Within PBEsol+DMFT, orthorhombic copper germanate (Pmma, No. 51) (remark: not the ground state) is found to have a largest lasting moment of a d shell in the paramagnet of 0.862 μB and a largest instantaneous moment of a d shell of 0.940 μB.